Calculations on Na2BaPb2TeSe3 [R3m] with r2SCAN+rVV10 yield a formation energy of -1.16 eV/atom.
Calculations on LaMg₂TaO₆ [Pc] with DFT (r2SCAN) yield a cell volume per atom of 11.9 Å^3/atom.
With r2SCAN+rVV10, we obtain for CuMg₁₂Zn₂MoTe₁₆ [I4̄2m] a theoretical bandgap of 0.42 eV.
With r2SCAN+rVV10, we obtain for YFe₂ [P3̄m1] a magnetic moment per atom of 1.48 μ_B/atom. In the lab, YFe2 (Fd-3m) shows a saturation moment per atom of 0.97 μB.
Calculations on InNb₂O₅ [Pnma] with DFT (r2SCAN) yield a bulk modulus B of 43 GPa.
Calculations on an Os₃Ir(101̄0) slab [P6₃/mmc] with DFT (r2SCAN) yield a work function of 5.24 eV.
With r2SCAN+rVV10, we obtain for the (120) surface of CuZnBeGaS4 [P2221] a surface energy per unit area of 0.73 J m-2.
With DFT (r2SCAN), we obtain for a Ba₂Au₂Ge(121) slab [Immm] a surface energy per unit area of 0.46 J m-2.